Calculated properties

Nb10Mo (C2/m), (001) surface, 12.3 Å film; DFT-PBEsol; surface energy 2.65 J/m²
tetragonal Ga1 Ge1 La1 Pd2 (P4/nmm, No. 129), neutral interstitial C (Cᵢ), 30-atom cell, from the pure elements; DFT (r2SCAN); E_form 2.38 eV
SrSi2-type BaSi₂, neutral Ba vacancy (V(Ba)), 48-atom cell, Ba-rich; MS1 (remark: doubtful: it includes the strain energy of another functional's geometry); E_form 3.04 eV
trigonal Ga2 Ge1 Rh2 (P3̄m1, No. 164), Si at the Ga position (Si(Ga)), 1 in 12; r2SCAN+SOC; average DOS within approximately ±0.4 eV of the Fermi level 0.433 states/eV per atom